Relaxed structures from a DFT study of these cases:
- a 2-atom Bi cluster on hydroxylated α-Al2O3(0001), with 15.3 bridging OH per nm²
- a single Bi adatom on hydroxylated α-Al2O3(0001), with 15.3 bridging OH per nm²
- a 3-atom Bi cluster on hydroxylated α-Al2O3(0001), with 15.3 bridging OH per nm²
- a 4-atom Bi cluster on hydroxylated α-Al2O3(0001), with 15.3 bridging OH per nm²
- a 5-atom Bi cluster on hydroxylated α-Al2O3(0001), with 15.3 bridging OH per nm²
- a 6-atom Bi cluster on hydroxylated α-Al2O3(0001), with 15.3 bridging OH per nm²

They can include metastable forms and reference structures, such as a clean host or a free molecule. Learned potentials proposed many of the starting structures, and made any amorphous part.

A slab (Al49Bi6H21O84), relaxed in r2SCAN+rVV10 with the first 35 atoms held:
160
Lattice="12.5758 0 0 -6.2879 10.891 0 0 0 26" pbc="T T F"
Al 0.001 0 2
Al 8.085 1.556 2
Al 3.594 3.112 2
Al -0.897 4.668 2
Al 7.187 6.224 2
Al 2.696 7.78 2
Al -1.796 9.336 2
O 11.002 0.59 2.137
O 1.299 1.069 2.137
O 3.871 1.453 2.137
O 6.511 2.146 2.137
O 9.383 2.625 2.137
O -0.621 3.009 2.137
O 2.019 3.702 2.137
O 4.892 4.181 2.137
O 7.464 4.565 2.137
O -2.472 5.258 2.137
O 0.401 5.737 2.137
O 2.972 6.121 2.137
O 5.612 6.814 2.137
O -4.091 7.293 2.137
O -1.519 7.677 2.137
O 1.121 8.369 2.137
O 3.994 8.848 2.137
O 6.565 9.233 2.137
O -3.37 9.925 2.137
O -0.498 10.404 2.137
O 2.074 10.788 2.137
Al 5.39 1.038 3.002
Al 0.899 2.594 3.002
Al 8.984 4.149 3.002
Al 4.492 5.705 3.002
Al 0.001 7.261 3.002
Al -4.49 8.817 3.002
Al 3.594 10.373 3.002
Al 2.695 0.519 3.28
Al 10.78 2.075 3.281
Al 6.289 3.631 3.28
Al 1.797 5.186 3.28
Al -2.693 6.742 3.28
Al 5.391 8.299 3.28
Al 0.899 9.854 3.28
O 4.275 0.066 4.28
O 6.789 0.559 4.278
O 9.597 0.932 4.28
O -0.216 1.621 4.281
O 2.297 2.115 4.279
O 5.106 2.489 4.279
O 7.869 3.177 4.28
O 10.382 3.67 4.278
O 0.615 4.043 4.279
O 3.377 4.734 4.281
O 5.889 5.228 4.278
O 8.7 5.6 4.278
O -1.114 6.289 4.279
O 1.399 6.783 4.278
O 4.209 7.156 4.279
O 6.97 7.845 4.281
O -3.093 8.339 4.278
O -0.283 8.712 4.277
O 2.479 9.402 4.279
O 4.992 9.895 4.279
O -4.776 10.267 4.279
Al 7.189 6.221 5.149
Al 2.696 7.78 5.146
Al -1.794 9.334 5.149
Al 0.001 -0.001 5.153
Al 8.085 1.555 5.152
Al 3.594 3.111 5.152
Al -0.897 4.666 5.152
Al 5.387 1.039 5.611
Al 0.895 2.594 5.613
Al 8.982 4.148 5.612
Al 4.49 5.706 5.61
Al -0.003 7.261 5.612
Al -4.493 8.817 5.609
Al 3.59 10.376 5.611
O 8.359 0.118 6.468
O 11.186 0.478 6.469
O 1.112 0.963 6.468
O 3.868 1.678 6.464
O 6.695 2.034 6.466
O 9.197 2.518 6.467
O -0.622 3.231 6.467
O 2.203 3.589 6.47
O 4.707 4.078 6.468
O 7.458 4.786 6.457
O -2.285 5.144 6.463
O 0.213 5.628 6.461
O 2.969 6.344 6.46
O 5.797 6.703 6.473
O 8.299 7.185 6.465
O -1.521 7.901 6.461
O 1.304 8.263 6.465
O 3.805 8.744 6.462
O 6.564 9.454 6.468
O -3.189 9.814 6.466
O -0.687 10.3 6.462
Al 2.696 0.519 7.39
Al 10.781 2.073 7.395
Al 6.291 3.628 7.39
Al 1.791 5.184 7.39
Al -2.688 6.739 7.389
Al 5.387 8.3 7.385
Al 0.891 9.853 7.39
Al 12.553 0.021 7.727
Al 8.064 1.573 7.723
Al 3.574 3.13 7.723
Al -0.919 4.686 7.724
Al 7.174 6.235 7.716
Al 2.677 7.792 7.709
Al -1.823 9.354 7.718
O 8.716 5.758 8.549
O 6.932 0.444 8.603
H 4.821 0.599 8.649
O 9.601 1.097 8.575
O -0.424 1.539 8.633
O 2.449 2.002 8.614
O 5.114 2.661 8.572
O 7.662 3.094 8.625
O -2.046 3.555 8.611
O 0.622 4.217 8.578
O 3.179 4.664 8.616
O 6.053 5.115 8.619
H 3.925 5.288 8.595
O -1.321 6.208 8.625
O 1.531 6.676 8.574
O 4.219 7.33 8.565
O 6.791 7.775 8.622
O -2.947 8.222 8.601
H 7.541 8.398 8.586
O -0.285 8.889 8.575
O 2.282 9.315 8.63
O 5.136 9.777 8.603
O -4.769 10.433 8.571
O -2.221 10.876 8.625
H 0.327 2.156 8.663
H 8.416 3.707 8.652
H -0.568 6.823 8.66
H 3.033 9.936 8.651
H 2.842 1.714 9.441
H -1.661 3.283 9.448
H 6.467 4.837 9.443
H -2.576 7.938 9.441
H 7.278 0.19 9.463
H 9.757 1.369 9.48
H 5.297 2.91 9.479
H 0.771 4.488 9.486
H 8.899 5.908 9.478
H 1.795 6.453 9.472
H 4.347 7.614 9.475
H -0.184 9.196 9.479
H 5.472 9.519 9.466
H -4.605 10.687 9.479
Bi 7.474 7.766 11.53
Bi 4.143 5.535 11.593
Bi 1.774 8.79 11.63
Bi 7.077 5.183 12.631
Bi 1.271 6.168 12.622
Bi 4.624 8.152 12.643

A slab (Al49Bi6H21O84), relaxed in r2SCAN+rVV10 with the first 35 atoms held:
160
Lattice="12.5758 0 0 -6.2879 10.891 0 0 0 26" pbc="T T F"
Al 0.001 0 2
Al 8.085 1.556 2
Al 3.594 3.112 2
Al -0.897 4.668 2
Al 7.187 6.224 2
Al 2.696 7.78 2
Al -1.796 9.336 2
O 11.002 0.59 2.137
O 1.299 1.069 2.137
O 3.871 1.453 2.137
O 6.511 2.146 2.137
O 9.383 2.625 2.137
O -0.621 3.009 2.137
O 2.019 3.702 2.137
O 4.892 4.181 2.137
O 7.464 4.565 2.137
O -2.472 5.258 2.137
O 0.401 5.737 2.137
O 2.972 6.121 2.137
O 5.612 6.814 2.137
O -4.091 7.293 2.137
O -1.519 7.677 2.137
O 1.121 8.369 2.137
O 3.994 8.848 2.137
O 6.565 9.233 2.137
O -3.37 9.925 2.137
O -0.498 10.404 2.137
O 2.074 10.788 2.137
Al 5.39 1.038 3.002
Al 0.899 2.594 3.002
Al 8.984 4.149 3.002
Al 4.492 5.705 3.002
Al 0.001 7.261 3.002
Al -4.49 8.817 3.002
Al 3.594 10.373 3.002
Al 2.696 0.519 3.281
Al 10.78 2.075 3.281
Al 6.289 3.631 3.281
Al 1.797 5.187 3.282
Al -2.693 6.743 3.281
Al 5.39 8.298 3.281
Al 0.899 9.854 3.281
O 4.275 0.065 4.281
O 6.789 0.559 4.278
O 9.598 0.932 4.279
O -0.216 1.621 4.281
O 2.296 2.115 4.278
O 5.105 2.488 4.278
O 7.869 3.177 4.279
O 10.382 3.671 4.277
O 0.614 4.044 4.28
O 3.377 4.732 4.28
O 5.89 5.227 4.277
O 8.699 5.601 4.277
O -1.113 6.289 4.279
O 1.398 6.783 4.278
O 4.208 7.156 4.279
O 6.971 7.845 4.28
O -3.092 8.339 4.279
O -0.284 8.712 4.279
O 2.479 9.401 4.28
O 4.992 9.895 4.279
O -4.774 10.268 4.279
Al 0.002 -0.001 5.148
Al 7.187 6.222 5.147
Al 8.085 1.555 5.151
Al 3.594 3.111 5.153
Al -0.898 4.668 5.152
Al 2.695 7.778 5.151
Al -1.794 9.334 5.153
Al 5.386 1.038 5.611
Al 0.896 2.595 5.61
Al 8.982 4.15 5.61
Al 4.488 5.706 5.612
Al -0.002 7.261 5.613
Al -4.491 8.816 5.61
Al 3.59 10.374 5.611
O 8.362 0.12 6.467
O 11.187 0.48 6.473
O 1.113 0.963 6.468
O 3.869 1.677 6.465
O 6.693 2.032 6.466
O 9.194 2.518 6.46
O -0.624 3.23 6.467
O 2.202 3.588 6.469
O 4.705 4.076 6.465
O 7.461 4.787 6.459
O -2.285 5.15 6.46
O 0.215 5.631 6.468
O 2.967 6.344 6.46
O 5.8 6.702 6.467
O 8.299 7.187 6.468
O -1.52 7.901 6.466
O 1.304 8.256 6.471
O 3.806 8.743 6.465
O 6.565 9.453 6.462
O -3.186 9.812 6.47
O -0.685 10.299 6.467
Al 2.701 0.516 7.392
Al 10.77 2.078 7.389
Al 6.287 3.625 7.385
Al 1.799 5.186 7.393
Al -2.69 6.74 7.389
Al 5.386 8.297 7.383
Al 0.896 9.853 7.388
Al 12.563 0.015 7.713
Al 8.062 1.575 7.722
Al 3.571 3.131 7.725
Al -0.918 4.689 7.724
Al 7.171 6.231 7.712
Al 2.674 7.794 7.723
Al -1.818 9.354 7.726
O 4.223 7.325 8.548
O 6.937 0.444 8.608
O 9.606 1.111 8.58
O -0.397 1.557 8.623
O 2.444 1.997 8.608
H 0.351 2.182 8.581
O 5.112 2.658 8.569
O 7.66 3.099 8.62
O 10.507 3.566 8.574
H 8.414 3.713 8.637
O 0.622 4.21 8.565
O 3.169 4.651 8.626
O 6.043 5.113 8.609
O 8.709 5.765 8.56
O -1.322 6.207 8.63
O 1.553 6.669 8.616
O 6.778 7.763 8.628
O -2.947 8.223 8.61
H 7.532 8.381 8.638
O -0.275 8.88 8.572
O 2.281 9.328 8.619
O 5.15 9.782 8.596
H 3.029 9.951 8.602
O -4.766 10.43 8.565
O -2.218 10.876 8.629
H 4.822 0.601 8.656
H 3.923 5.263 8.658
H -0.569 6.821 8.663
H 2.821 1.718 9.446
H 6.432 4.811 9.434
H -2.57 7.937 9.446
H 5.522 9.513 9.443
H 7.316 0.184 9.451
H 9.732 1.412 9.486
H 5.274 2.913 9.477
H -1.844 3.361 9.487
H 0.784 4.443 9.48
H 8.88 5.972 9.479
H 1.933 6.388 9.453
H 4.391 7.453 9.485
H -0.12 9.144 9.479
H -4.611 10.654 9.483
Bi -0.182 2.019 11.496
Bi 6.656 7.17 11.548
Bi 3.585 9.783 11.615
Bi 9.779 1.867 12.585
Bi 4.025 6.845 12.579
Bi 6.252 10.038 12.61

A slab (Al49Bi6H21O84), relaxed in r2SCAN+rVV10 with the first 35 atoms held:
160
Lattice="12.5758 0 0 -6.2879 10.891 0 0 0 26" pbc="T T F"
Al 0.001 0 2
Al 8.085 1.556 2
Al 3.594 3.112 2
Al -0.897 4.668 2
Al 7.187 6.224 2
Al 2.696 7.78 2
Al -1.796 9.336 2
O 11.002 0.59 2.137
O 1.299 1.069 2.137
O 3.871 1.453 2.137
O 6.511 2.146 2.137
O 9.383 2.625 2.137
O -0.621 3.009 2.137
O 2.019 3.702 2.137
O 4.892 4.181 2.137
O 7.464 4.565 2.137
O -2.472 5.258 2.137
O 0.401 5.737 2.137
O 2.972 6.121 2.137
O 5.612 6.814 2.137
O -4.091 7.293 2.137
O -1.519 7.677 2.137
O 1.121 8.369 2.137
O 3.994 8.848 2.137
O 6.565 9.233 2.137
O -3.37 9.925 2.137
O -0.498 10.404 2.137
O 2.074 10.788 2.137
Al 5.39 1.038 3.002
Al 0.899 2.594 3.002
Al 8.984 4.149 3.002
Al 4.492 5.705 3.002
Al 0.001 7.261 3.002
Al -4.49 8.817 3.002
Al 3.594 10.373 3.002
Al 2.694 0.521 3.279
Al 10.781 2.075 3.279
Al 6.289 3.63 3.279
Al 1.797 5.187 3.28
Al -2.694 6.741 3.279
Al 5.39 8.299 3.279
Al 0.9 9.854 3.279
O 4.275 0.067 4.279
O 6.79 0.559 4.276
O 9.6 0.931 4.278
O -0.216 1.623 4.279
O 2.298 2.117 4.277
O 5.108 2.489 4.277
O 7.87 3.174 4.281
O 10.382 3.672 4.277
O 0.614 4.047 4.279
O 3.378 4.733 4.28
O 5.89 5.226 4.277
O 8.698 5.6 4.279
O -1.116 6.291 4.282
O 1.398 6.784 4.279
O 4.208 7.155 4.279
O 6.97 7.844 4.279
O -3.094 8.339 4.28
O -0.286 8.712 4.279
O 2.48 9.399 4.28
O 4.995 9.893 4.279
O -4.776 10.267 4.279
Al 7.185 6.222 5.149
Al -1.797 9.338 5.145
Al 0.001 0.003 5.155
Al 8.09 1.55 5.152
Al 3.595 3.112 5.154
Al -0.897 4.668 5.155
Al 2.696 7.777 5.154
Al 5.391 1.04 5.606
Al 0.896 2.6 5.612
Al 8.982 4.144 5.609
Al 4.485 5.704 5.611
Al -0.005 7.264 5.612
Al -4.494 8.818 5.607
Al 3.598 10.369 5.613
O 8.366 0.117 6.465
O 11.195 0.47 6.467
O 1.112 0.967 6.46
O 3.875 1.687 6.456
O 6.7 2.025 6.467
O 9.203 2.515 6.467
O -0.622 3.238 6.465
O 2.203 3.597 6.468
O 4.708 4.076 6.468
O 7.459 4.777 6.461
O -2.293 5.147 6.466
O 0.207 5.638 6.47
O 2.968 6.345 6.465
O 5.793 6.693 6.471
O 8.288 7.185 6.468
O -1.532 7.906 6.468
O 1.302 8.257 6.47
O 3.81 8.74 6.469
O 6.572 9.441 6.473
O -3.191 9.825 6.469
O -0.678 10.299 6.458
Al 2.7 0.557 7.383
Al 10.794 2.067 7.388
Al 6.29 3.607 7.39
Al 1.792 5.189 7.396
Al -2.707 6.743 7.377
Al 5.393 8.289 7.4
Al 0.905 9.849 7.392
Al 0.005 0.001 7.728
Al 8.075 1.566 7.723
Al 3.578 3.148 7.73
Al -0.929 4.7 7.729
Al 7.148 6.197 7.715
Al 2.676 7.798 7.726
Al -1.805 9.371 7.703
O 4.089 0.005 8.606
O 6.942 0.438 8.609
H 4.842 0.622 8.638
O 9.617 1.093 8.57
O -0.407 1.536 8.615
O 2.435 2.03 8.583
H 0.351 2.145 8.643
O 5.114 2.639 8.567
O 7.67 3.085 8.629
O -2.043 3.554 8.614
H 8.427 3.694 8.649
O 0.61 4.229 8.576
O 3.17 4.665 8.632
O 6.033 5.075 8.612
O 8.706 5.775 8.557
O -1.351 6.236 8.62
O 1.543 6.674 8.61
O 4.214 7.322 8.577
O -3.017 8.288 8.589
O -0.289 8.876 8.569
O 2.274 9.319 8.63
O 5.166 9.765 8.604
O -4.732 10.548 8.626
H 3.914 5.29 8.661
H -0.602 6.854 8.661
O 6.742 7.694 8.658
H 7.582 8.162 8.716
H 3.024 9.937 8.654
H -4.318 9.691 8.778
H 7.323 0.155 9.444
H 2.725 1.68 9.429
H -1.641 3.273 9.441
H 6.428 4.801 9.444
H 1.928 6.399 9.446
H 9.778 1.355 9.476
H 5.278 2.892 9.475
H 0.78 4.48 9.484
H 8.913 5.952 9.477
H 4.373 7.597 9.483
H -2.706 8.034 9.469
H -0.141 9.126 9.482
H 5.505 9.535 9.478
Bi 0.849 0.173 11.608
Bi -2.567 10.02 11.756
Bi 6.088 8.29 12.116
Bi -3.639 7.232 12.243
Bi 6.647 10.106 14.455
Bi -3.078 9.04 14.572

A slab (Al49Bi6H21O84), relaxed in r2SCAN+rVV10 with the first 35 atoms held:
160
Lattice="12.5758 0 0 -6.2879 10.891 0 0 0 26" pbc="T T F"
Al 0.001 0 2
Al 8.085 1.556 2
Al 3.594 3.112 2
Al -0.897 4.668 2
Al 7.187 6.224 2
Al 2.696 7.78 2
Al -1.796 9.336 2
O 11.002 0.59 2.137
O 1.299 1.069 2.137
O 3.871 1.453 2.137
O 6.511 2.146 2.137
O 9.383 2.625 2.137
O -0.621 3.009 2.137
O 2.019 3.702 2.137
O 4.892 4.181 2.137
O 7.464 4.565 2.137
O -2.472 5.258 2.137
O 0.401 5.737 2.137
O 2.972 6.121 2.137
O 5.612 6.814 2.137
O -4.091 7.293 2.137
O -1.519 7.677 2.137
O 1.121 8.369 2.137
O 3.994 8.848 2.137
O 6.565 9.233 2.137
O -3.37 9.925 2.137
O -0.498 10.404 2.137
O 2.074 10.788 2.137
Al 5.39 1.038 3.002
Al 0.899 2.594 3.002
Al 8.984 4.149 3.002
Al 4.492 5.705 3.002
Al 0.001 7.261 3.002
Al -4.49 8.817 3.002
Al 3.594 10.373 3.002
Al 2.696 0.519 3.279
Al 10.78 2.075 3.279
Al 6.289 3.631 3.279
Al 1.798 5.187 3.279
Al -2.694 6.743 3.279
Al 5.39 8.298 3.279
Al 0.898 9.854 3.279
O 4.276 0.065 4.28
O 6.789 0.56 4.278
O 9.597 0.933 4.279
O -0.217 1.621 4.279
O 2.297 2.116 4.278
O 5.106 2.489 4.279
O 7.869 3.177 4.281
O 10.382 3.671 4.278
O 0.614 4.044 4.279
O 3.377 4.732 4.28
O 5.89 5.227 4.278
O 8.699 5.6 4.28
O -1.114 6.288 4.281
O 1.399 6.783 4.278
O 4.208 7.156 4.279
O 6.971 7.843 4.28
O -3.092 8.338 4.278
O -0.284 8.711 4.279
O 2.478 9.401 4.279
O 4.991 9.896 4.276
O -4.774 10.267 4.277
Al -6.286 10.89 5.148
Al 8.086 1.555 5.152
Al 3.595 3.11 5.154
Al -0.897 4.666 5.153
Al 7.187 6.221 5.152
Al 2.696 7.778 5.151
Al -1.795 9.333 5.152
Al 5.387 1.038 5.611
Al 0.896 2.594 5.61
Al 8.98 4.15 5.611
Al 4.488 5.705 5.611
Al -0.002 7.261 5.611
Al -4.493 8.816 5.609
Al 3.59 10.373 5.609
O 8.362 0.122 6.467
O 11.183 0.478 6.47
O 1.11 0.964 6.46
O 3.869 1.677 6.465
O 6.694 2.033 6.47
O 9.197 2.521 6.468
O -0.622 3.232 6.466
O 2.202 3.589 6.47
O 4.704 4.076 6.468
O 7.463 4.788 6.466
O -2.289 5.144 6.471
O 0.214 5.631 6.468
O 2.969 6.343 6.462
O 5.796 6.699 6.471
O 8.299 7.188 6.469
O -1.52 7.899 6.466
O 1.303 8.257 6.469
O 3.805 8.744 6.461
O 6.56 9.452 6.455
O -3.185 9.81 6.466
O -0.684 10.3 6.466
Al 2.696 0.517 7.388
Al 10.779 2.073 7.388
Al 6.287 3.629 7.391
Al 1.798 5.185 7.391
Al -2.692 6.74 7.388
Al 5.386 8.295 7.385
Al 0.898 9.853 7.389
Al 12.557 0.015 7.713
Al 8.061 1.575 7.722
Al 3.569 3.13 7.728
Al -0.918 4.687 7.723
Al 7.167 6.24 7.723
Al 2.673 7.798 7.72
Al -1.818 9.356 7.724
O -4.763 10.43 8.543
O 6.938 0.442 8.613
O 9.601 1.105 8.584
O -0.417 1.538 8.628
O 2.44 1.997 8.608
H 0.34 2.15 8.648
O 5.112 2.656 8.571
O 7.663 3.097 8.631
O -2.04 3.551 8.617
O 0.621 4.211 8.573
O 3.171 4.654 8.631
O 6.043 5.111 8.615
O 8.708 5.766 8.572
O -1.319 6.208 8.631
O 1.55 6.667 8.613
O 4.213 7.33 8.567
O 6.772 7.766 8.629
O -2.937 8.218 8.62
H 7.522 8.387 8.64
O -0.277 8.88 8.572
O 2.275 9.323 8.624
O 5.148 9.777 8.601
H 3.028 9.939 8.641
O -2.219 10.877 8.628
H 4.821 0.602 8.656
H 8.413 3.715 8.652
H 3.923 5.27 8.66
H -0.563 6.821 8.654
H 7.339 0.158 9.438
H 2.812 1.702 9.444
H -1.627 3.274 9.439
H 6.441 4.817 9.439
H 1.954 6.386 9.438
H -2.51 7.923 9.429
H 5.542 9.482 9.43
H 9.73 1.436 9.474
H 5.271 2.917 9.478
H 0.786 4.48 9.477
H 8.877 6.034 9.476
H 4.348 7.625 9.473
H -0.119 9.152 9.476
H -4.624 10.657 9.467
Bi 0.012 0.731 11.88
Bi 5.904 7.363 11.906
Bi 3.941 9.659 11.879
Bi -4.331 9.314 11.978
Bi 4.88 8.516 14.507
Bi -5.38 10.491 14.542

A slab (Al49Bi6H21O84), relaxed in PBEsol with the first 35 atoms held:
160
Lattice="12.5758 0 0 -6.2879 10.891 0 0 0 26" pbc="T T F"
Al 0.001 0 2
Al 8.085 1.556 2
Al 3.594 3.112 2
Al -0.897 4.668 2
Al 7.187 6.224 2
Al 2.696 7.78 2
Al -1.796 9.336 2
O 11.002 0.59 2.137
O 1.299 1.069 2.137
O 3.871 1.453 2.137
O 6.511 2.146 2.137
O 9.383 2.625 2.137
O -0.621 3.009 2.137
O 2.019 3.702 2.137
O 4.892 4.181 2.137
O 7.464 4.565 2.137
O -2.472 5.258 2.137
O 0.401 5.737 2.137
O 2.972 6.121 2.137
O 5.612 6.814 2.137
O -4.091 7.293 2.137
O -1.519 7.677 2.137
O 1.121 8.369 2.137
O 3.994 8.848 2.137
O 6.565 9.233 2.137
O -3.37 9.925 2.137
O -0.498 10.404 2.137
O 2.074 10.788 2.137
Al 5.39 1.038 3.002
Al 0.899 2.594 3.002
Al 8.984 4.149 3.002
Al 4.492 5.705 3.002
Al 0.001 7.261 3.002
Al -4.49 8.817 3.002
Al 3.594 10.373 3.002
Al 2.696 0.519 3.293
Al 10.78 2.075 3.293
Al 6.289 3.631 3.292
Al 1.797 5.187 3.293
Al -2.693 6.742 3.292
Al 5.39 8.298 3.293
Al 0.899 9.854 3.293
O 4.274 0.067 4.29
O 6.787 0.556 4.287
O 9.601 0.931 4.29
O -0.218 1.623 4.291
O 2.294 2.112 4.288
O 5.108 2.488 4.287
O 7.867 3.179 4.288
O 10.381 3.668 4.287
O 0.616 4.044 4.29
O 3.376 4.735 4.289
O 5.888 5.226 4.287
O 8.703 5.601 4.287
O -1.115 6.291 4.289
O 1.397 6.781 4.288
O 4.211 7.157 4.29
O 6.97 7.847 4.29
O -3.094 8.336 4.289
O -0.28 8.712 4.289
O 2.478 9.403 4.291
O 4.991 9.893 4.291
O -4.772 10.268 4.29
Al 8.085 1.555 5.164
Al 3.594 3.11 5.165
Al -0.898 4.668 5.166
Al 7.188 6.222 5.159
Al 2.695 7.778 5.165
Al -1.794 9.333 5.165
Al -6.286 10.89 5.162
Al 5.386 1.037 5.623
Al 0.894 2.595 5.623
Al 8.982 4.149 5.622
Al 4.488 5.707 5.625
Al -0.002 7.26 5.625
Al -4.492 8.816 5.623
Al 3.591 10.375 5.625
O 8.36 0.12 6.484
O 11.189 0.483 6.496
O 1.112 0.963 6.489
O 3.868 1.677 6.481
O 6.693 2.031 6.484
O 9.193 2.516 6.479
O -0.626 3.229 6.487
O 2.203 3.588 6.486
O 4.706 4.075 6.482
O 7.459 4.787 6.473
O -2.285 5.149 6.479
O 0.215 5.629 6.486
O 2.966 6.345 6.476
O 5.802 6.704 6.49
O 8.298 7.187 6.488
O -1.521 7.901 6.482
O 1.304 8.257 6.491
O 3.805 8.743 6.485
O 6.563 9.45 6.483
O -3.186 9.812 6.488
O -0.685 10.298 6.484
Al 2.703 0.516 7.414
Al 10.767 2.079 7.416
Al 6.287 3.624 7.405
Al 1.8 5.185 7.413
Al -2.689 6.74 7.411
Al 5.381 8.297 7.412
Al 0.895 9.853 7.409
Al 12.564 0.014 7.742
Al 7.171 6.228 7.737
Al 8.06 1.576 7.751
Al 3.571 3.132 7.75
Al -0.92 4.69 7.753
Al 2.672 7.794 7.753
Al -1.819 9.355 7.753
O 6.929 0.44 8.642
O 9.609 1.101 8.613
O 2.441 1.993 8.644
H 0.372 2.21 8.598
O 5.115 2.642 8.596
O 7.662 3.108 8.649
O 10.494 3.566 8.606
O 0.626 4.19 8.589
O 6.039 5.109 8.646
O 8.713 5.749 8.588
O 1.545 6.662 8.65
O 4.225 7.309 8.578
O -2.951 8.218 8.646
O -0.273 8.865 8.601
O 5.14 9.782 8.626
H 3.044 9.97 8.623
O -4.761 10.412 8.593
H 4.841 0.619 8.672
O -0.383 1.567 8.663
H 8.433 3.727 8.652
O 3.174 4.659 8.655
H 3.938 5.283 8.671
O -1.316 6.218 8.661
H -0.548 6.839 8.68
O 6.788 7.767 8.674
H 7.552 8.399 8.67
O 2.285 9.338 8.655
O -2.212 10.885 8.66
H 6.481 4.777 9.448
H 7.359 0.15 9.465
H 9.738 1.408 9.532
H 2.869 1.677 9.457
H 5.279 2.934 9.504
H -1.844 3.341 9.525
H 0.789 4.433 9.512
H 8.869 5.993 9.513
H 1.97 6.351 9.468
H 4.389 7.431 9.533
H -2.521 7.896 9.455
H -0.12 9.167 9.507
H 5.512 9.505 9.486
H -4.619 10.669 9.517
Bi -0.189 2.017 11.428
Bi 6.683 7.213 11.478
Bi 3.623 9.796 11.623
Bi 9.83 1.85 12.605
Bi 4.11 6.892 12.583
Bi 6.293 10.065 12.555

A slab (Al49Bi6H21O84), relaxed in rev-vdW-DF2 with the first 35 atoms held:
160
Lattice="12.5758 0 0 -6.2879 10.891 0 0 0 26" pbc="T T F"
Al 0.001 0 2
Al 8.085 1.556 2
Al 3.594 3.112 2
Al -0.897 4.668 2
Al 7.187 6.224 2
Al 2.696 7.78 2
Al -1.796 9.336 2
O 11.002 0.59 2.137
O 1.299 1.069 2.137
O 3.871 1.453 2.137
O 6.511 2.146 2.137
O 9.383 2.625 2.137
O -0.621 3.009 2.137
O 2.019 3.702 2.137
O 4.892 4.181 2.137
O 7.464 4.565 2.137
O -2.472 5.258 2.137
O 0.401 5.737 2.137
O 2.972 6.121 2.137
O 5.612 6.814 2.137
O -4.091 7.293 2.137
O -1.519 7.677 2.137
O 1.121 8.369 2.137
O 3.994 8.848 2.137
O 6.565 9.233 2.137
O -3.37 9.925 2.137
O -0.498 10.404 2.137
O 2.074 10.788 2.137
Al 5.39 1.038 3.002
Al 0.899 2.594 3.002
Al 8.984 4.149 3.002
Al 4.492 5.705 3.002
Al 0.001 7.261 3.002
Al -4.49 8.817 3.002
Al 3.594 10.373 3.002
Al 2.696 0.519 3.301
Al 10.78 2.075 3.3
Al 6.289 3.631 3.3
Al 1.797 5.187 3.301
Al -2.694 6.743 3.3
Al 5.39 8.298 3.3
Al 0.899 9.854 3.301
O 4.273 0.065 4.301
O 6.789 0.557 4.297
O 9.6 0.933 4.299
O -0.218 1.621 4.301
O 2.297 2.113 4.298
O 5.107 2.49 4.298
O 7.866 3.178 4.298
O 10.383 3.669 4.296
O 0.616 4.045 4.299
O 3.375 4.733 4.299
O 5.89 5.225 4.296
O 8.7 5.603 4.297
O -1.115 6.29 4.299
O 1.399 6.781 4.297
O 4.21 7.158 4.299
O 6.969 7.846 4.3
O -3.092 8.336 4.299
O -0.282 8.714 4.299
O 2.477 9.401 4.3
O 4.993 9.893 4.299
O -4.773 10.269 4.299
Al 8.085 1.555 5.179
Al 3.594 3.11 5.181
Al -0.898 4.668 5.18
Al 7.187 6.222 5.175
Al 2.695 7.778 5.18
Al -1.794 9.334 5.182
Al -6.286 10.889 5.177
Al 5.386 1.037 5.64
Al 0.896 2.595 5.639
Al 8.982 4.15 5.638
Al 4.488 5.706 5.641
Al -0.002 7.261 5.642
Al -4.491 8.816 5.639
Al 3.59 10.374 5.64
O 8.362 0.119 6.508
O 11.186 0.482 6.515
O 1.115 0.963 6.509
O 3.869 1.675 6.505
O 6.692 2.034 6.505
O 9.195 2.517 6.498
O -0.625 3.228 6.508
O 2.201 3.59 6.508
O 4.707 4.076 6.504
O 7.461 4.786 6.498
O -2.286 5.152 6.499
O 0.217 5.631 6.507
O 2.966 6.343 6.499
O 5.799 6.703 6.509
O 8.301 7.187 6.509
O -1.52 7.9 6.507
O 1.303 8.257 6.511
O 3.808 8.743 6.504
O 6.565 9.45 6.505
O -3.187 9.813 6.51
O -0.683 10.299 6.507
Al 2.703 0.516 7.441
Al 10.77 2.079 7.439
Al 6.287 3.625 7.433
Al 1.8 5.186 7.441
Al -2.689 6.741 7.439
Al 5.385 8.297 7.435
Al 0.897 9.853 7.437
Al 12.563 0.017 7.769
Al 8.061 1.577 7.776
Al 3.571 3.132 7.778
Al -0.919 4.691 7.778
Al 7.171 6.231 7.766
Al 2.674 7.795 7.777
Al -1.818 9.355 7.781
O 9.609 1.099 8.64
H 0.368 2.198 8.643
O 5.114 2.643 8.628
O 10.494 3.569 8.633
O 0.625 4.196 8.623
O 8.712 5.75 8.618
O 4.226 7.31 8.605
O -0.271 8.866 8.632
O -4.763 10.414 8.625
O 6.926 0.446 8.669
H 4.838 0.614 8.719
O -0.389 1.564 8.692
O 2.433 1.999 8.669
O 7.664 3.107 8.682
H 8.43 3.727 8.697
O 3.175 4.658 8.688
O 6.031 5.114 8.669
H 3.939 5.277 8.715
O -1.317 6.213 8.694
O 1.542 6.671 8.678
H -0.553 6.833 8.727
O 6.784 7.766 8.702
O -2.957 8.224 8.673
H 7.548 8.393 8.709
O 2.288 9.336 8.682
O 5.137 9.786 8.656
H 3.045 9.967 8.661
O -2.212 10.882 8.694
H 7.314 0.182 9.519
H 2.822 1.714 9.512
H 5.278 2.909 9.544
H 0.786 4.435 9.547
H 6.431 4.805 9.5
H 8.881 5.966 9.547
H 1.934 6.383 9.52
H -2.567 7.931 9.513
H -0.118 9.14 9.547
H 5.503 9.517 9.518
H 9.733 1.407 9.557
H -1.853 3.36 9.557
H 4.386 7.436 9.558
H -4.609 10.651 9.552
Bi -0.215 2.047 11.561
Bi 6.647 7.153 11.604
Bi 3.557 9.784 11.699
Bi 4.014 6.811 12.631
Bi 9.742 1.899 12.666
Bi 6.244 10.046 12.684
